Task: estimate the r2SCAN+rVV10 result for YB (space group R-3m).
Answer: mean atoms-in-molecules (AIM) charge on Y 1.09 e and mean atoms-in-molecules (AIM) charge on B -1.09 e

Q: What does r2SCAN+U+rVV10 give for SnMnLi2Br6 (space group R3)?
A: The mean atoms-in-molecules (AIM) charge on Li is 0.91 e, the mean atoms-in-molecules (AIM) charge on Mn is 1.37 e, the mean atoms-in-molecules (AIM) charge on Sn is 1.21 e and the mean atoms-in-molecules (AIM) charge on Br is -0.73 e.